Computed values

Diffusion of interstitial potassium in monoclinic HfO2 (path: the lowest for long-range travel along one line, charge +1) was studied in PBEsol (remark: a rival form or path lies close; not checked against measurements), where its lowest eigenvalue of the saddle-point elastic dipole tensor relative to the orientation-averaged ground state (positive for lattice expansion) equals -1.2 eV, its ΔP2 (ΔP1 ≤ ΔP2 ≤ ΔP3), principal values of the saddle-point elastic dipole minus the orientation-averaged ground-state dipole, positive = expansive equals 14.7 eV and its ΔP_max, largest principal elastic dipole of the transition state after subtracting the orientation-averaged ground-state dipole (positive for dilatation of the crystal) equals 17.0 eV.
A Mo atom (in ClMoO2; bonded to 2 O and Cl, and to N of the surface) of the adsorbed product of the step N-H* + MoO2Cl2 → N-MoO2Cl* + HCl on TiN(111) with a complete NH monolayer at the would-be N positions (coverage 1.08 per nm²) was studied in r2SCAN ΔSCF on r2SCAN+rVV10 geometries (remark: its lab check passed, but had no case like this; an idealized termination; its calibration, in a metal, may not carry over; the product may have lower forms; less sure for a transition metal in a compound), where its Fermi-referenced Mo 3d5/2 XPS binding energy calibrated to a single measured peak equals 230.54 eV.
An O atom (neighbours Ga at 1.90 Å (which has 5 O), Zn at 1.91 Å (5 O), In at 2.08 Å (5 O); 2.57 Å from the defect) at an O vacancy (charge +2; the missing O was bonded to 3 In and 1 Zn; nearest metals In at 2.4 Å, In at 2.5 Å, In at 2.6 Å, Zn at 2.8 Å and In at 3.5 Å) in amorphous In-Ga-Zn-O (In:Ga:Zn = 3:1:2) (1 eV broadening, energy scale calibrated to ZnO's measured peak) was studied in r2SCAN with half a core hole (remark: such values missed their lab check; a learned potential made the glass), where its oxygen K-edge XAS onset (0.25 Mb cross-section threshold) equals 531.46 eV, its O K-edge XAS intensity-weighted average energy (IWAE, 528–548 eV) equals 538.81 eV, its E_peak (O K-edge XAS, peak 1 of 4) equals 534.3 eV, its energy of the 2nd of 4 peaks in the O K-edge XANES equals 539.1 eV, its hν at O K-edge XAS peak 3 of 4 equals 541.6 eV and its 4th peak energy in O K-XANES (of 4 peaks) equals 543.9 eV.
Within r2SCAN+rVV10, one CH4 molecule in borophosphosilicate glass with three B and two P to 14 Si (modelled as Si28B6P4O75) (at one cell's lowest site, centred 2.88 Å from the nearest atom of the undisturbed glass, closest contact H to O 2.61 Å, at rest) (remark: the glass is a bond-switching model) is found to have an overall charge on the molecule by Bader partitioning of 0.00 e, a maximum intramolecular bond distance of 1.092 Å, a greatest distance moved by any atom of the glass of 1.02 Å, a host strain energy of 0.07 eV and a deformation energy E_def remaining after guest removal of 0.04 eV.